Ga5N4P (space group No. 44)
functional: GW (G0W0@r2SCAN)
calculated bandgap: 1.07 eV

BiSbGeO5 (space group Cm)
functional: DD-PBE0
calculated bandgap: 3.93 eV

Bi2Te3-type In2Te3, uniaxially strained by +3% along [11-20]
functional: HSE06+D3(BJ)
calculated bandgap: 0.00 eV
lab value: unstrained In2Te3 (sphalerite, F-43m): band gap = 1.04 eV

W2Ge (space group No. 164)
functional: hybrid DFT (HSE06)
calculated bandgap: 0.00 eV